First-principles data

[r2SCAN+rVV10 with HSE06 band edges] TiAl3 (101) on CaSO4 (001) (remark: this method failed a lab check: a barrier's change between two metals on one substrate): electron barrier = 2.53 eV, hole barrier = 5.69 eV
[r2SCAN+rVV10 with HSE06 band edges] P4/mmm TiAlN2(001) [rock salt (100)] on P63/mmc MoSe2(0001) (remark: this method failed a lab check: a barrier's change between two metals on one substrate): electron barrier = 0.385 eV, hole barrier = 1.02 eV
[r2SCAN+rVV10 with HSE06 band edges] Ir3Ge7 (100) on Mg2NF (001) (remark: this method failed a lab check: a barrier's change between two metals on one substrate): electron barrier = 1.90 eV, hole barrier = 1.77 eV
[r2SCAN+rVV10 with HSE06 band edges] Cu(111) on HfO2(210) (polar orthorhombic hafnia structure): electron barrier = 2.65 eV
[r2SCAN+rVV10 with HSE06 band edges] CuSe2 (101) on Mg3Sb2 (10-11) (remark: this method failed a lab check: a barrier's change between two metals on one substrate): electron barrier = 0.871 eV, hole barrier = -0.353 eV
[r2SCAN+rVV10 with HSE06 band edges] Ga (010)/ML MoS2 contact (remark: this method failed a lab check: a barrier's change between two contacts, against spectra): electron barrier = 0.539 eV, hole barrier = 1.54 eV
[r2SCAN with HSE06 band edges] CdTe (001) with a ZrGe2 overlayer (remark: this method failed a lab check: a barrier's change between two contacts on one III–V crystal; this method failed a lab check: a barrier's change between two nitrides or other such compounds on Si or Ge): electron barrier = 0.374 eV, hole barrier = 0.869 eV
[r2SCAN+rVV10 with HSE06 band edges] Cmc21 WP2(010) on F-43m GaSb(100) (remark: this method failed a lab check: a barrier's change between two metals on one substrate): electron barrier = 0.609 eV, hole barrier = 0.00496 eV
[r2SCAN+rVV10 with HSE06 band edges] ZrIr3 (100) on SrTiO3 (100) (remark: this method failed a lab check: a barrier's change between two metals on one substrate): electron barrier = 0.301 eV, hole barrier = 3.03 eV
[r2SCAN with HSE06 band edges] Mo2C on Ga2AsP(001) (remark: this method failed a lab check: a barrier's change between two contacts on one III–V crystal; this method failed a lab check: a barrier's change between two nitrides or other such compounds on Si or Ge): electron barrier = 1.07 eV, hole barrier = 0.737 eV
[r2SCAN+rVV10 with HSE06 band edges] WC (10-10) on BaI2 (100) (remark: this method failed a lab check: a barrier's change between two metals on one substrate): electron barrier = 2.51 eV, hole barrier = 1.38 eV
[r2SCAN+rVV10 with HSE06 band edges] Zr (10-11) on BAs (110) (remark: this method failed a lab check: a barrier's change between two metals on one substrate): electron barrier = 1.04 eV, hole barrier = 0.713 eV
[r2SCAN+rVV10 with HSE06 band edges] Mg (0001) on Cu2CdGeSe4 (001) (remark: this method failed a lab check: a barrier's change between two metals on one substrate): electron barrier = 0.328 eV, hole barrier = 0.500 eV
[r2SCAN+rVV10 with HSE06 band edges] ScAl3 (110) on tetragonal HfO2 (100), fit 2 (remark: this method failed a lab check: a barrier's change between two metals on one substrate): electron barrier = 1.37 eV, hole barrier = 4.93 eV
[r2SCAN+rVV10 with HSE06 band edges] ScRh3 (100) on cubic CdSe (100) (remark: this method failed a lab check: a barrier's change between two metals on one substrate): electron barrier = 0.395 eV, hole barrier = 0.996 eV
[r2SCAN+rVV10 with HSE06 band edges] P63/mmc Ti2AlC(0001) on P-3m1 CaCd2P2(10-11) (remark: this method failed a lab check: a barrier's change between two metals on one substrate): electron barrier = 0.706 eV, hole barrier = 0.912 eV
[r2SCAN with HSE06 band edges] ZnS (110) with a K overlayer (remark: this method failed a lab check: a barrier's change between two contacts on one III–V crystal; this method failed a lab check: a barrier's change between two nitrides or other such compounds on Si or Ge): electron barrier = 0.0438 eV, hole barrier = 3.31 eV
[r2SCAN+rVV10 with HSE06 band edges] P-6m2 TaN(10-10) on F-43m LiZnN(110), fit 2 (remark: this method failed a lab check: a barrier's change between two metals on one substrate): electron barrier = 0.621 eV, hole barrier = 1.28 eV
[r2SCAN+rVV10 with HSE06 band edges] P6/mmm LaCu2(10-10) on P4mm BaTiO3(210), fit 2 (remark: this method failed a lab check: a barrier's change between two metals on one substrate): electron barrier = 0.0174 eV, hole barrier = 3.27 eV
[r2SCAN+rVV10 with HSE06 band edges] CoSi2 (111)/ML WSi2N4 contact (remark: this method failed a lab check: a barrier's change between two contacts, against spectra): electron barrier = 1.88 eV, hole barrier = 0.815 eV
[r2SCAN+rVV10 with HSE06 band edges] Sc (10-10)/ML ZrSe3 contact (remark: the sheet didn't stay whole; this method failed a lab check: a barrier's change between two contacts, against spectra): electron barrier = 0.0498 eV, hole barrier = 1.17 eV
[r2SCAN+rVV10 with HSE06 band edges] Pd (100) on SrGd2O4 (001) (remark: this method failed a lab check: a barrier's change between two metals on one substrate; 4f levels left out): electron barrier = 2.68 eV, hole barrier = 2.41 eV
[r2SCAN+rVV10 with HSE06 band edges] HgIn (10-14) on RbTbSe2 (0001) (remark: this method failed a lab check: a barrier's change between two metals on one substrate; 4f levels left out): electron barrier = 0.902 eV, hole barrier = 1.64 eV
[r2SCAN+rVV10 with HSE06 band edges] NiSb (10-11) on Cu2SiSe3 (010) (remark: this method failed a lab check: a barrier's change between two metals on one substrate): electron barrier = 0.758 eV, hole barrier = 0.655 eV